## K3ZnH5 (I4/mcm), Cs incorporated on the K sublattice (CsK) (10-fold site), 1/12 substitution
HSE06@PBE results
computed widest gap in the density of states around E_F: 4.489 eV
computed highest occupied to lowest unoccupied eigenvalue gap: 4.489 eV

## In3GaO6 (R3)
DFT-PBEsol results
ρ: 7.101 g/cm3
average distance from each atom to its closest neighbor: 2.048 Å
length of lattice vector a: 5.391 Å
c lattice constant: 14.22 Å
mean bond length at the In site for 6-fold coordination: 2.192 Å
mean bond length at the Ga site for 6-fold coordination: 2.025 Å